DFT results

* HfSnS4 (P-3m1): PET-OMat-S+D3(BJ) (machine-learned potential) stiffness matrix element C44 11.69 GPa, ν_H 0.236
* InAgO (P4/mmm): DFT (r2SCAN) stiffness matrix element C44 6.50 GPa
* AuPt (P4/mmm): PET-OMAD-S (machine-learned potential) stiffness matrix element C44 41.15 GPa
* Al2GaCu2 (P3m1): MACE-MPA-0 (machine-learned potential) stiffness matrix element C44 35.91 GPa
* SnTiPb2O6 (P4/mmm): SevenNet-l3i5 (machine-learned potential) stiffness matrix element C44 81.38 GPa
* NbTaVC3 (P3m1): PET-OMat-S (machine-learned potential) stiffness matrix element C44 209.9 GPa, ν_H 0.238, polycrystalline longitudinal sound velocity 7.527 km/s, polycrystalline transverse sound velocity 4.410 km/s, Debye temperature from elastic wave velocities 662.9 K
* RhCoAl2 (P4/mmm): SevenNet-0 (machine-learned potential) stiffness matrix element C44 74.88 GPa, ν_H 0.372, polycrystalline longitudinal sound velocity 6.035 km/s, polycrystalline transverse sound velocity 2.724 km/s, Debye temperature from elastic wave velocities 392.3 K
* Sn2PbC3 (P3m1): PET-OMat-S (machine-learned potential) stiffness matrix element C44 65.33 GPa, ν_H 0.210, polycrystalline longitudinal sound velocity 5.185 km/s, polycrystalline transverse sound velocity 3.140 km/s, Debye temperature from elastic wave velocities 399.9 K